Simulation summary

Compound, Theory, Remark, Result
"film of AlAs (110) (F-43m) on Ba2CaWO6 (112) (I4/m), lattice match 3", r²SCAN+rVV10, -, work per unit area to separate the interface into two free surfaces 1.31 J/m²; shortest distance across the interface 1.78 angstrom; interfacial dipole energy 2.09 eV
film of Cs (110) (Im-3m) on MoTe2 (0001) (P63/mmc), r²SCAN+rVV10, this method failed a lab check: work of separation, work per unit area to separate the interface into two free surfaces 0.499 J/m²
film of MgO (100) (Fm-3m) on BeS (100) (F-43m), r²SCAN+rVV10, -, work per unit area to separate the interface into two free surfaces 1.32 J/m²; shortest distance across the interface 1.57 angstrom; interfacial dipole energy -2.28 eV
film of Pt (111) (Fm-3m) on TeO2 (101) (P41212), r²SCAN+rVV10, this method failed a lab check: work of separation, work per unit area to separate the interface into two free surfaces 0.971 J/m²
film of Rb2ZnCl4 (001) (Pnma) on SiGe (110) (F-43m), r²SCAN+rVV10, -, work per unit area to separate the interface into two free surfaces 0.325 J/m²; shortest distance across the interface 2.32 angstrom; interfacial dipole energy -1.35 eV
film of NbIr3 (111) (Pm-3m) on Mg (0001) (P63/mmc), r²SCAN+rVV10, -, work per unit area to separate the interface into two free surfaces 3.01 J/m²; shortest distance across the interface 2.56 angstrom; contact potential difference V_CPD 1.51 eV
"film of In (101) (I4/mmm) on MoO2 (010) (P21/c), lattice match 2", r²SCAN+rVV10, -, work per unit area to separate the interface into two free surfaces 0.903 J/m²; shortest distance across the interface 2.22 angstrom; contact potential difference V_CPD -2.14 eV
Fm-3m BaTe(100) on Pbam Pb3O4(100), r²SCAN+rVV10, -, work per unit area to separate the interface into two free surfaces 0.586 J/m²; shortest distance across the interface 2.65 angstrom; interfacial dipole energy -0.566 eV
film of CsN3 (110) (I4/mcm) on VS4 (11-1) (C2/c), r²SCAN+rVV10, -, work per unit area to separate the interface into two free surfaces 0.204 J/m²; shortest distance across the interface 3.56 angstrom; interfacial dipole energy -0.862 eV
film of CdTe (100) (F-43m) on ZrO2 (11-1) (P21/c), r²SCAN+rVV10, -, work per unit area to separate the interface into two free surfaces 0.452 J/m²; shortest distance across the interface 2.32 angstrom; interfacial dipole energy 0.684 eV
"Pnma TiSi(210) on P42/mnm MoO2(100), fit 3", r²SCAN+rVV10, -, work per unit area to separate the interface into two free surfaces 1.72 J/m²; shortest distance across the interface 1.69 angstrom; contact potential difference V_CPD -1.70 eV
film of TiIr3 (110) (Pm-3m) on NbC (100) (Fm-3m), r²SCAN+rVV10, -, work per unit area to separate the interface into two free surfaces 3.53 J/m²; shortest distance across the interface 2.03 angstrom; contact potential difference V_CPD 1.07 eV
film of BaHfN2 (001) (P4/nmm) on BaCu2O2 (001) (I41/amd), r²SCAN+rVV10, -, work per unit area to separate the interface into two free surfaces 1.85 J/m²; shortest distance across the interface 1.89 angstrom; interfacial dipole energy -1.43 eV
film of AlGaN2 (100) (Pmc21) [wurtzite (11-20)] on CuAlO2 (11-20) (P63/mmc), r²SCAN+rVV10, -, work per unit area to separate the interface into two free surfaces 2.15 J/m²; shortest distance across the interface 1.86 angstrom; interfacial dipole energy 0.540 eV
film of AuSn (10-11) (P63/mmc) on HgCdO2 (100) (C2/m), r²SCAN+rVV10, this method failed a lab check: work of separation, work per unit area to separate the interface into two free surfaces 0.935 J/m²
film of BaBiO3 (10-1) (C2/m) on GeTe (110) (Fm-3m), r²SCAN+rVV10, -, work per unit area to separate the interface into two free surfaces 1.38 J/m²; shortest distance across the interface 1.76 angstrom; interfacial dipole energy 0.276 eV
film of Ni3Ge (100) (Pm-3m) on Mo (100) (Im-3m), r²SCAN+rVV10, -, work per unit area to separate the interface into two free surfaces 5.09 J/m²; shortest distance across the interface 2.33 angstrom; contact potential difference V_CPD 1.18 eV
"Im-3m Fe(100) on F-43m ZnSe(100), fit 2", r²SCAN+rVV10, this method failed a lab check: work of separation, work per unit area to separate the interface into two free surfaces 1.88 J/m²
Ta (110)/BaO-ended BaZrO3 (001) (cubic perovskite type), r²SCAN+rVV10, this method failed a lab check: a work of adhesion's change between two substrates, reversible work per unit area to separate the interface into two free surfaces 1.08 J/m²; work of adhesion (capped at twice the metal surface energy) 1.08 J/m²; contact angle θ 128 °
film of TiH2 (101) (I4/mmm) on AgYTe2 (101) (P-421m), r²SCAN+rVV10, this method failed a lab check: work of separation, work per unit area to separate the interface into two free surfaces 0.876 J/m²
film of Nb2C (100) (Pnma) on Sb (01-15) (R-3m), r²SCAN+rVV10, -, work per unit area to separate the interface into two free surfaces 2.29 J/m²; shortest distance across the interface 2.22 angstrom; contact potential difference V_CPD -0.953 eV
Pm-3m NdCd(100) on Fm-3m TaN(100), r²SCAN+rVV10, -, work per unit area to separate the interface into two free surfaces 2.18 J/m²; shortest distance across the interface 2.41 angstrom; contact potential difference V_CPD -0.240 eV
Fm-3m Al(100) on Fm-3m LaTe(100), r²SCAN+rVV10, -, work per unit area to separate the interface into two free surfaces 1.24 J/m²; shortest distance across the interface 3.09 angstrom; contact potential difference V_CPD 1.57 eV
film of YFeO3 (100) (Pnma) on CeO2 (110) (Fm-3m), r²SCAN+rVV10, -, work per unit area to separate the interface into two free surfaces 1.52 J/m²; shortest distance across the interface 2.17 angstrom; interfacial dipole energy 0.535 eV